Calculated properties

Crystal, Symmetry, System, Functional, Remark, Surface formation energy [J m-2], experiment
TiW, P21/m, "(100) surface, 5.5 Å film", EAM (force field), -, 2.27, -
NiCuAl2, P4/mmm, "(110) surface, 6.2 Å film", PET-MAD-S 1.6 (machine-learned potential), -, 1.39, -
Ruddlesden-Popper barium orthostannate(001) surface, I4/mmm, 6.6-Å-thick slab, PW91, doubtful: it includes the strain energy of another functional's geometry, 0.40, -
NbTi(100) surface, Cmmm, 9.7-Å-thick slab, DFT-LDA, doubtful: it includes the strain energy of another functional's geometry, 2.40, -
indium monotelluride(110) surface, Fm-3m, 8.7-Å-thick slab, DFT-LDA, doubtful: it includes the strain energy of another functional's geometry, 0.50, -
SnSiO4(110) surface, C222_1, 15.3-Å-thick slab, GGA-PBE, doubtful: it includes the strain energy of another functional's geometry, 0.56, -
ZrSi2, Cmcm, "(001) surface, 9.1 Å film", GGA-PBEsol, -, 1.74, -
NiFe(001) surface, C2/m, 4.3-Å-thick slab, r2SCAN meta-GGA, doubtful: it includes the strain energy of another functional's geometry, 2.47, -
δ-tungsten mononitride(11-20) surface, -, 5.7-Å-thick slab, GGA-PBEsol, -, 2.03, -
gallium arsenide(110) surface, -, 8.0-Å-thick slab, GGA-PBE, doubtful: it includes the strain energy of another functional's geometry, 0.56, "surface energy 0.86 J/m² (zinc-blende, (110) face)"
NiAs-type chromium monotelluride(10-10) surface, -, 14.3-Å-thick slab, CHGNet 0.3.0 (machine-learned potential), -, 0.15, -
TaGeSi, P3212, "(0001) surface, 4.4 Å film", GGA-PBEsol, -, 2.06, -
tin monosulfide(010) surface, Pnma, 4.0-Å-thick slab, GGA-PBEsol, -, 0.34, -
hexagonal gallium phosphide(10-10) surface, -, 6.7-Å-thick slab, revPBE+D3, doubtful: it includes the strain energy of another functional's geometry, 0.89, "GaP (F-43m): surface energy 0.94 J/m² ((110) face, fracture energy, fracture experiments)"
Ru2PtNi(110) surface, P4mm, 5.7-Å-thick slab, r2SCAN meta-GGA, doubtful: it includes the strain energy of another functional's geometry, 2.70, -
platinum(001) surface, -, 9.9-Å-thick slab, DFT-LDA, doubtful: it includes the strain energy of another functional's geometry, 2.47, Pt (Fm-3m): mean surface energy 2.28 J/m² (solid at melting point)
InScN2(010) surface, Cm, 5.3-Å-thick slab, MACE-MPA-0 (machine-learned potential), -, 1.36, -
aluminum arsenide(110) surface, -, 16.1-Å-thick slab, r2SCAN meta-GGA, -, 0.87, -
CsRbClI(11-20) surface, R3m, 7.7-Å-thick slab, vdW-DF-cx, doubtful: it includes the strain energy of another functional's geometry, 0.27, -
TiTaSi4(010) surface, Amm2, 7.1-Å-thick slab, GGA-PBE, doubtful: it includes the strain energy of another functional's geometry, 1.73, -
chalcopyrite AGSe(110) surface, I-42d, 4.2-Å-thick slab, GGA-PBEsol, -, 0.30, -
SrPdCdGa2(110) surface, P4/nmm, 8.8-Å-thick slab, PBE+rVV10L, doubtful: it includes the strain energy of another functional's geometry, 0.99, -
MoGeSi(010) surface, P2_1/m, 5.1-Å-thick slab, GGA-PBE, -, 1.92, -
aluminum antimonide(110) surface, Cmcm, 4.2-Å-thick slab, PET-OMat-S (machine-learned potential), -, 0.22, -